Calculated properties

- TiClF$_3$···SnCl$_3$F product complex formed by gas-phase ligand exchange between TiF$_4$ and SnCl$_4$, singlet: ωB97X-D3(BJ) Sn–F distance (bond formed in the reaction) 1.98 Å, MBO(Sn–F) for the bond formed during the reaction 0.55